Calculated properties

## the reaction Ti(N(CH3)2)4(g) + 2 SiHCl3(g) → TiSi2(s) + 4 HCN(g) + 4 CH4(g) + 6 HCl(g)
ωB97M(2) with measured sublimation enthalpies and rev-vdW-DF2's formation energy of the solid results
remark: the same calculation in ωB97M-V missed its lab check
298 K reaction enthalpy: 7.51 eV

## reaction MoH2Cp2(g) + 2 SiH3CH3(g) → MoSi2(s) + CpH(g) + 7/2 C2H2(g) + 11/2 H2(g)
CCSD(T) with measured sublimation enthalpies and rev-vdW-DF2's formation energy of the solid results
298 K reaction enthalpy: 6.08 eV

## the reaction Ir(C2H4)2(acac)(g) + 21/4 O2(g) → Ir(s) + 2 C2H4(g) + 4 CO2(g) + CO(g) + 7/2 H2O(g), acac: acetylacetonate
ωB97M(2) with measured sublimation enthalpies results
remark: the same calculation in ωB97M-V missed its lab check
298 K reaction enthalpy: -21.56 eV

## reaction WH2Cp2(g) + 10 H2O2(g) → W(s) + 10 CO2(g) + 16 H2(g)
CCSD(T) with measured sublimation enthalpies results
298 K reaction enthalpy: -29.26 eV

## reaction 1/2 [Cu(iPr-amd)]2(g) + 2 Al(CH3)3(g) → CuAl(s) + Al(iPr-amd)(CH3)2(g) + 4 CH3(g), iPr-amd: N,N'-diisopropylacetamidinate
ωB97M-V with measured sublimation enthalpies and rev-vdW-DF2's formation energy of the solid results
remark: this method missed its lab check
298 K reaction enthalpy: 4.55 eV

## reaction Pt(MeCp)(CH3)3(g) + 3/8 CH3OH(g) → Pt(s) + cyclo[C(CH2)CHCHCHCH](g) + 3/2 C2H2(g) + 3/8 CO(g) + 17/4 H2(g)
CCSD(T) with measured sublimation enthalpies results
298 K reaction enthalpy: 4.24 eV

## Mo(CH2CHCHCH2)3/NH3 process for Mo, Mo(CH2CHCHCH2)3(g) + 5 NH3(g) → Mo(s) + 5 HCN(g) + 7 CH4(g)
ωB97M(2) with measured sublimation enthalpies results
remark: the same calculation in ωB97M-V missed its lab check
298 K reaction enthalpy: 0.31 eV

## reaction Co(acac)2(g) + 5 SiH2Cl2(g) → CoSi2(s) + 3 SiCl2(g) + 3 C2H2(g) + 4 CO(g) + 7 H2(g) + 4 HCl(g), acac: acetylacetonate
ωB97M-V with measured sublimation enthalpies and rev-vdW-DF2's formation energy of the solid results
remark: this method missed its lab check
298 K reaction enthalpy: 16.71 eV

## reaction Ni(EtCp)2(g) + 5/3 (CH3)2NNH2(g) → Ni(s) + 7 C2H4(g) + 10/3 HCN(g)
ωB97M-V with measured sublimation enthalpies results
remark: this method missed its lab check
298 K reaction enthalpy: 5.09 eV

## deposition of NiAl(s) from Ni(CH2CHCH2)2(g) and 3 Al(CH3)3(g), releasing 2 Al(CH2CHCH2)(CH3)2(g) and 5 CH3(g)
ωB97M(2) with measured sublimation enthalpies and rev-vdW-DF2's formation energy of the solid results
remark: the same calculation in ωB97M-V missed its lab check
298 K reaction enthalpy: 7.87 eV

## reaction Ru(acac)2(CO)2(g) + AlH(CH3)2(g) → RuAl(s) + 2 CHCCCH(g) + 6 CO(g) + 17/2 H2(g), acac: acetylacetonate
ωB97M(2) with measured sublimation enthalpies and rev-vdW-DF2's formation energy of the solid results
remark: the same calculation in ωB97M-V missed its lab check
298 K reaction enthalpy: 13.55 eV

## reaction 2 Ni(dmap)2(g) + 13 Al(CH3)2Cl(g) → Ni2Al3(s) + 7/2 Al(dmap)(CH3)2(g) + 1/2 Al(dmap)Cl2(g) + 6 Al(CH3)Cl2(g) + 13/2 C2H2(g) + 13 H2(g), dmap: 1-dimethylamino-2-propoxide
ωB97M-V with measured sublimation enthalpies and rev-vdW-DF2's formation energy of the solid results
remark: this method missed its lab check
298 K reaction enthalpy: 8.46 eV

## reaction TaH3Cp2(g) + 2 SiH4(g) → TaSi2(s) + 5 C2H2(g) + 11/2 H2(g)
ωB97M-V with measured sublimation enthalpies and rev-vdW-DF2's formation energy of the solid results
remark: this method missed its lab check
298 K reaction enthalpy: 8.86 eV

## RhF6/CH3CH2OH process for Rh, RhF6(g) + 3 CH3CH2OH(g) → Rh(s) + 3 CH3CHO(g) + 6 HF(g)
CCSD(T) with measured sublimation enthalpies results
298 K reaction enthalpy: -8.51 eV

## reaction Ti(C6H6)2(g) + 6 Al(CH3)2Cl(g) + 9/2 H2(g) → Al3Ti(s) + 3 Al(CH3)Cl2(g) + 2 C6H6(g) + 9 CH4(g)
ωB97M(2) with measured sublimation enthalpies and rev-vdW-DF2's formation energy of the solid results
remark: the same calculation in ωB97M-V missed its lab check
298 K reaction enthalpy: -6.26 eV

## the reaction 3 Mo((CH3)3CN)2(N(CH3)2)2(g) + 5 SiCl4(g) → Mo3Si(s) + 6 CH3C(CH2)CH3(g) + 6 CH3NCH2(g) + 4 SiCl2(g) + 3 N2(g) + 12 HCl(g)
ωB97M(2) with measured sublimation enthalpies and rev-vdW-DF2's formation energy of the solid results
remark: the same calculation in ωB97M-V missed its lab check
298 K reaction enthalpy: 21.91 eV